Simulation summary

1. amorphous InGaZnO4 surface with OH at an areal density of 6.9 nm⁻², surface Zn atom (bonded to 4 O; 2.6 Å below the adsorbate-free surface's top heavy atom) beside intact adsorbed HF, at a coverage of 0.86/nm²: r2SCAN ΔSCF on r2SCAN+rVV10 geometries (remark: its lab check passed, but had no case like this; one small patch, and a learned potential made the glass; the surface is metastable, as it has a lower form; at best metastable, as a reacted form is lower; a bond of the surface opens) core-level Zn 2p3/2 binding-energy shift (relative to the substrate's own line) 0.18 eV, initial-state part of the Zn 2p3/2 shift (relative to the substrate's own line) 0.00 eV, final-state (screening) part of the Zn 2p3/2 shift (relative to the substrate's own line) 0.18 eV
2. (0001) face of wurtzite-structure ZnO after hydroxylation, carrying 5.6 OH bridges per nm², surface Zn atom (bonded to 3 O; 1.5 Å below the adsorbate-free surface's top heavy atom) beside intact adsorbed MoF6, at a coverage of 0.92/nm²: PBEsol ΔSCF on r2SCAN+rVV10 geometries (remark: its lab check passed, but had no case like this; the slab has an unscreened polarization field; partly dissociated, with a bond stretched by over 18%; the slab's own field lowers the top's lines by roughly 0.2 eV against the substrate's; a bond of the surface opens) core-level Zn 2p3/2 binding-energy shift (relative to the substrate's own line) 0.95 eV